LiSc₄Pt₃ in I4/mmm, (114) surface plane, slab: large; RPBE; RPBE adsorption energy of S: -2.88 eV
TaW₇ in Im-3m, Nᵢ; r2SCAN (remark: sensitive to the k-mesh); single-atom nitrogen binding energy in the host: -0.81 eV
Na₄US₅ in I4/m; r2SCAN; degree of elongation of the equilibrium particle shape: 1.22; equilibrium crystal shape (ECS) flatness: 1; percentage area of the main crystallographic form in the equilibrium habit: 71 %; ⟨γ⟩_Wulff: 0.30 J/m²; nanoparticle formation energy (size 5 nm): -1.386 eV atom⁻¹; ECS sphericity: 0.80
La₄PtSe₃ in Cmmm; r2SCAN+rVV10; cell volume per atom: 28.2 Å³/atom
RuIn₃ in P4₂/mnm, (111) surface plane; HSE06, as a correction to r2SCAN+rVV10; HSE06 E_vac − E_VBM at the most stable surface: 4.22 eV; depth of the HSE06 conduction band minimum below the vacuum level: 3.77 eV
Mn2Co in I4/mmm; r2SCAN; ρ: 7.45 g cm⁻³; energy above the lowest-energy combination of other phases: -79 meV/atom; cohesive energy: 3.96 eV atom⁻¹; DOS(EF): 0.15 per eV per atom
cesium strontium bromide in Pnma; r2SCAN+rVV10; magnetic moment per atom: 0.00 μB/atom
Ti3Ni7 in C2/m, interstitial F; r2SCAN; single-atom fluorine binding energy in the host: 0.95 eV; effective volume of one added fluorine atom: 11.3 Å3; Δμ_tot of the cell upon incorporation of a single F atom: 0.00 Bohr magnetons